DFT results

(11-20) CeTi2O6 surface [P-31m, No. 162], thickness t = 7.6 Å; r2SCAN+rVV10; ionisation energy 7.13 eV
Zr2Pd9Ge [P4/mmm, No. 123], Nb substitutional on Zr, substituted fraction x = 1/4; DFT (r2SCAN) (remark: doubtful: the average over energy may be far from the value at the Fermi level itself, and can even change the other way); density of states within about 0.4 eV of the Fermi energy 0.346 states/eV per atom
(10-10) VIr3 surface [P63/mmc, No. 194], thickness t = 9.4 Å; hybrid DFT (HSE06) (remark: doubtful: it includes the strain energy of another functional's geometry); surface energy per unit area 3.25 J/m2
(010) Sr3MgIn surface [Cmcm, No. 63], thickness t = 11.0 Å; hybrid DFT (HSE06) (remark: doubtful: it includes the strain energy of another functional's geometry); surface energy per unit area 0.32 J/m2
NbW2SSe5 [Cm, No. 8]; r2SCAN+D3(BJ); avg. distance from W to its 6 NNs 2.524 Å
InSnBr3 [R3c], (11-20) surface, 8.0 Å film; DFT-PBEsol; calculated band gap E_g 2.25 eV
TiFe3C [Pm-3m, No. 221]; DFT (LDA); density of states within about 0.4 eV of the Fermi energy 0.697 states/eV per atom
(11-20) Mg2Pb2SnS5 surface [R3m, No. 160], thickness t = 3.9 Å; DFT (r2SCAN); ionisation energy 5.33 eV